First-principles data

Task: estimate the PBEsol result for Al2O3: α-Al2O3 with 1 Hf and 1 Mg added, and 3 Al removed, in charge state −1, structure 9ce8c7.
Answer: total energy change from the initial state -0.49 eV

Task: estimate the PBEsol result for Si: silicon with 1 Cu and 1 Li added, in charge state +1, structure 1361c8.
Answer: total energy change from the initial state -0.99 eV

Q: What does PBEsol give for SiO2: α-quartz with 3 C added, structure 3d9252?
A: The total energy change from the initial state is -0.60 eV.

Task: estimate the PBEsol result for Ru: the Ru(0001) surface with 1 O, 2 Ru and 1 H added, structure b51c9c.
Answer: total energy change from the initial state 0.01 eV